DFT results

Calculations on a neutral H interstitial in rhombohedral Sb (R-3m) (32-atom cell) with PBEsol yield a largest shift of a host atom of 0.220 Å. Calculations on neutral boron at an interstitial site (Bᵢ) in L12 PtNi₃ (calculated in a cell of 32 atoms) with PBE yield a largest shift of a host atom of 0.116 Å. Calculations on neutral interstitial sulfur (Sᵢ) in ordered Mg₀.₇₅Cd₀.₂₅S (Pm3̄m, No. 221) (calculated in a cell of 32 atoms) with PBE yield a largest shift of a host atom of 0.979 Å. With r2SCAN, we obtain for neutral interstitial nitrogen (Nᵢ) in SiGe₂N₄ (I4̄2d, No. 122) (calculated in a cell of 28 atoms) a largest shift of a host atom of 0.561 Å. Calculations on neutral hydrogen at an interstitial site (Hᵢ) in In₆Al (C2/m, No. 12) (calculated in a cell of 35 atoms) with PBE yield a largest shift of a host atom of 0.308 Å. Calculations on neutral hydrogen at an interstitial site (Hᵢ) in fcc copper (calculated in a cell of 27 atoms) with PBEsol yield a largest shift of a host atom of 0.040 Å. With r2SCAN, we obtain for neutral interstitial silicon (Siᵢ) in Ge₂SiC (P3m1, No. 156) (calculated in a cell of 36 atoms) a largest shift of a host atom of 2.235 Å. Calculations on neutral copper at an interstitial site (Cuᵢ) in tetragonal CsAuCl₃ perovskite (I4/mmm, No. 139) (calculated in a cell of 30 atoms) with PBEsol yield a largest shift of a host atom of 1.332 Å. Calculations on neutral hydrogen at an interstitial site (Hᵢ) in ZrReSi (P31m, No. 157) (calculated in a cell of 27 atoms) with r2SCAN yield a largest shift of a host atom of 0.067 Å. With r2SCAN, we obtain for neutral lithium at an interstitial site (Liᵢ) in ordered Hf₀.₅Zr₀.₅GeO₄ (I4̄, No. 82) (calculated in a cell of 24 atoms) a largest shift of a host atom of 0.173 Å. Calculations on neutral interstitial sulfur (Sᵢ) in ordered HfS₁.₅Se₀.₅ (P3m1, No. 156) (calculated in a cell of 24 atoms) with r2SCAN+D3(BJ) yield a largest shift of a host atom of 1.038 Å. Calculations on a neutral H interstitial in Os (P63/mmc) (36-atom cell) with r2SCAN yield a largest shift of a host atom of 0.037 Å. Calculations on neutral interstitial sulfur (Sᵢ) in ordered ZnSe₀.₅S₀.₂₅Te₀.₂₅ (Pm, No. 6) (calculated in a cell of 32 atoms) with PBEsol yield a largest shift of a host atom of 1.009 Å. Calculations on neutral interstitial germanium (Geᵢ) in Mg₂TiGeO₆ (R3, No. 146) (calculated in a cell of 40 atoms) with r2SCAN yield a largest shift of a host atom of 0.643 Å. With r2SCAN, we obtain for a neutral Li interstitial in Ga5AlAs6 (Pm) (24-atom cell) a largest shift of a host atom of 0.076 Å. With PBEsol, we obtain for neutral interstitial nitrogen (Nᵢ) in HfMoN₂ (P6̄m2, No. 187) (calculated in a cell of 36 atoms) a largest shift of a host atom of 0.661 Å. Calculations on neutral boron at an interstitial site (Bᵢ) in Nb₂CO (P6̄m2, No. 187) (calculated in a cell of 36 atoms) with PBE yield a largest shift of a host atom of 0.074 Å. Calculations on neutral interstitial silicon (Siᵢ) in CoNi₃Si₈ (Cmmm, No. 65) (calculated in a cell of 24 atoms) with PBEsol yield a largest shift of a host atom of 0.262 Å. With PBE, we obtain for neutral hydrogen at an interstitial site (Hᵢ) in R8 germanium (R3̄, No. 148) (32-atom simulation cell, +1% equibiaxial strain parallel to (0001)) a largest shift of a host atom of 0.474 Å. Calculations on neutral oxygen at an interstitial site (Oᵢ) in MgH₂ (magnesium hydride) (Imma, No. 74) (calculated in a cell of 72 atoms) with PBEsol yield a largest shift of a host atom of 1.327 Å. With PBEsol, we obtain for neutral boron at an interstitial site (Bᵢ) in ZrTi₂N₃ (P3̄m1, No. 164) (calculated in a cell of 24 atoms) a largest shift of a host atom of 0.434 Å. With PBE, we obtain for neutral interstitial germanium (Geᵢ) in ilmenite-type zinc metagermanate (R3̄, No. 148) (calculated in a cell of 40 atoms) a largest shift of a host atom of 0.621 Å. With PBE, we obtain for a neutral O interstitial in Pd3Li3Al2 (Pmm2) (32-atom cell) a largest shift of a host atom of 0.270 Å. Calculations on neutral oxygen at an interstitial site (Oᵢ) in TaNbMoP₃ (P3m1, No. 156) (24-atom simulation cell, +1% equibiaxial strain parallel to (0001)) with PBEsol yield a largest shift of a host atom of 0.656 Å.